| crystal | symmetry | case | functional | remark | result | lab value |
|---|---|---|---|---|---|---|
| Zr2OsCu | Fm-3m, #225 | - | r2SCAN | - | density 10.36 g/cm³; energy above competing phases 11 meV/atom; cohesive energy 6.23 eV/atom; states at Fermi level 0.58 per eV per atom | - |
| Eu2OsH6 | P63mc | - | r2SCAN | - | volume 11.3 Å³/atom | - |
| KFe3O6 | C2/m, #12 | - | r2SCAN+U | the magnetic order is undecided | largest atomic moment 3.95 μB; magnetisation 0.00 T; lead of parallel spins over the best other order -29 meV per magnetic atom | - |
| Ba3La2As4 | P63/mcm, #193 | - | r2SCAN | - | magnetic moment 0.00 μB/atom | - |
| Ti5InC4 | R3m, #160 | - | r2SCAN | - | shear modulus 106 GPa; Young's modulus 268 GPa | - |
| Ca3Fe2O5Br2 | I4mm | - | r2SCAN linear response, Monte Carlo | - | Néel temperature by linear response 484 K | - |
| RuPdSb6 | C2/m, #12 | - | HSE06 | - | computed band gap 0.00 eV | - |
| Ca2V3O8 | C2/m, #12 | - | r2SCAN+U fit to orders | - | magnon bandwidth by the fit to orders 74 meV; Curie-Weiss temperature by the fit to orders 78 K; spin-wave stiffness by the fit to orders 40 meV Å² | - |
| Rb2NaMn3F12 | P-1 | - | r2SCAN+U | the magnetic order is undecided | largest atomic moment 3.30 μB; magnetisation 0.52 T; lead of parallel spins over the best other order 0.0 meV per magnetic atom | - |
| Ti2Ru4GaAs | P4/mmm, #123 | - | r2SCAN | - | formation energy -0.72 eV/atom | - |
| antiperovskite Ca3PbO | - | no spin | r2SCAN | - | computed band gap 0.19 eV | - |
| Li2PdO2 | Immm, #71 | - | r2SCAN+rVV10 | - | density 4.97 g/cm³; energy above competing phases -25 meV/atom; cohesive energy 4.19 eV/atom | density 4.85 g/cm³ (Li2CuO2 type, single crystal, X-ray density, single-crystal X-ray diffraction) |
| Li3Mn2O4 | P-42c | - | r2SCAN | - | largest atomic moment 3.99 μB; magnetisation 0.12 T; lead of parallel spins over the best other order -107 meV per magnetic atom | - |
| CsTaTe3 | Ima2, #46 | - | r2SCAN | - | computed band gap 0.00 eV | - |
| K2Li2GeO4 | P-1 | - | r2SCAN | - | density 3.05 g/cm³; energy above competing phases 2 meV/atom; cohesive energy 4.24 eV/atom | - |
| Ta5Os2Ir4Ge5 | I-4, #82 | - | PBE | - | magnetic moment 0.00 μB/atom | - |
| Pb2TiTcO6 | Imm2, #44 | - | r2SCAN | - | computed band gap 0.00 eV | - |
| Mn4As2S | Pmmn, #59 | - | r2SCAN | - | magnetic moment 0.00 μB/atom | - |
| potassium bisulfate (KHSO4) | P21/c, #14 | - | r2SCAN+rVV10 | - | magnetic moment 0.00 μB/atom | - |
| CsV2F7 | Cmcm, #63 | - | r2SCAN+rVV10 | - | magnetic moment 0.00 μB/atom | - |
| perovskite-type NdRh3B | - | - | r2SCAN | - | density 10.18 g/cm³; energy above competing phases -53 meV/atom; states at Fermi level 0.52 per eV per atom | - |
| Tl2Zr5Se8Br6 | P-3, #147 | - | r2SCAN+rVV10 | - | magnetic moment 0.00 μB/atom | - |
| ThI3F | C2/m | - | r2SCAN+rVV10 | - | volume 35.6 Å³/atom | - |
| Th2Ti2Fe15 | R-3m | - | r2SCAN | - | largest atomic moment 2.82 μB; magnetisation 1.39 T; size of the spin polarisation at Fermi level 46 % | - |
| Ba2YbBiO6 | R-3, #148 | - | r2SCAN | the magnetic order is undecided | magnetic moment 0.00 μB/atom | - |
| Cs3VCl6 | P21/c, #14 | - | PBE | - | formation energy -1.76 eV/atom | - |
| LiNi3 | Imm2 | - | r2SCAN | - | volume 10.5 Å³/atom | - |
| Cu3N2I3 | Pmma, #51 | - | HSE06 | - | computed least direct gap 2.68 eV | - |
| W3Os5 | P63/mmc, #194 | - | PBE | - | density 20.84 g/cm³; energy above competing phases 79 meV/atom; cohesive energy 8.37 eV/atom; states at Fermi level 0.73 per eV per atom | - |
| shortite Na2Ca2(CO3)3 | - | - | HSE06 | - | formation energy -2.15 eV/atom | - |
| Mn2Mo2O9 | R-3 | - | r2SCAN+U | - | computed band gap 2.20 eV | - |
| Y3Co8 | Im-3m, #229 | - | r2SCAN | - | magnetic moment 1.08 μB/atom | - |